Sc$_{8}$InS$_{4}$ (space group I4/m, #87); DFT-r2SCAN; DOS near E$_{F}$ (about ±0.4 eV) 0.609 states/eV per atom
Hf$_{4}$RhZn (space group P4/mmm, #123); r2SCAN+D3(BJ); DOS near E$_{F}$ (about ±0.4 eV) 0.593 states/eV per atom
ScRuGa3 (space group Pm-3m), Cd substituting for Ga (14-fold site), 1 in 18; DFT-PBEsol; DOS near E$_{F}$ (about ±0.4 eV) 0.379 states/eV per atom
fluorite-type nickel disilicide, substitutional Mg on the Ni site (Mg$_{Ni}$), sublattice concentration 1/16; rVV10 (remark: doubtful); DOS near E$_{F}$ (about ±0.4 eV) 0.331 states/eV per atom
Y$_{6}$RhIn$_{2}$ (space group P$\bar{6}$2m, #189), neutral Xe at an interstitial site (Xe$_{i}$), cell size N$_{atoms}$ = 27; DFT-HSE06; DOS near E$_{F}$ (about ±0.4 eV) 0.786 states/eV per atom
TaPt$_{9}$Cu$_{2}$ (space group P4/mmm, #123), neutral vacant Cu site (Va$_{Cu}$), cell size N$_{atoms}$ = 24; DFT-HSE06; DOS near E$_{F}$ (about ±0.4 eV) 0.644 states/eV per atom
V5Se2S2 (space group C2/m), neutral V vacancy (next to 2 S, 2 Se and 8 V), 27-atom cell; DFT-PBEsol; DOS near E$_{F}$ (about ±0.4 eV) 0.732 states/eV per atom
MoPt$_{2}$Cu (space group P4/mmm, #123), substitutional W on the Mo site (W$_{Mo}$), sublattice concentration 1/8; OFR2; DOS near E$_{F}$ (about ±0.4 eV) 0.596 states/eV per atom
Sc$_{4}$C$_{2}$SbP (space group P$\bar{6}$m2, #187), substitutional Sn on the Sb site (Sn$_{Sb}$), sublattice concentration 1/4; DFT-PBEsol; DOS near E$_{F}$ (about ±0.4 eV) 0.258 states/eV per atom
BaGa$_{2}$Ge$_{2}$ (space group P$\bar{3}$m1, #164), substitutional Cu on the Ge site (Cu$_{Ge}$), 16.7% Cu-doped; BEEF-vdW; DOS near E$_{F}$ (about ±0.4 eV) 0.344 states/eV per atom
CrSi$_{4}$P$_{4}$ (space group P1, #1), neutral Si interstitial (Si$_{i}$), cell size N$_{atoms}$ = 36; DFT-HSE06; DOS near E$_{F}$ (about ±0.4 eV) 0.120 states/eV per atom; near-E$_{F}$ spin polarization -69.55 %; M$_{tot}$ per cell 5.999 Bohr magnetons; largest single-site spin moment (m$_{max}$) 2.476 Bohr magnetons
RuRh$_{2}$Co$_{2}$ (space group P3m1, #156); AM05; DOS near E$_{F}$ (about ±0.4 eV) 1.257 states/eV per atom; near-E$_{F}$ spin polarization -7.24 %; largest single-site spin moment (m$_{max}$) 1.689 Bohr magnetons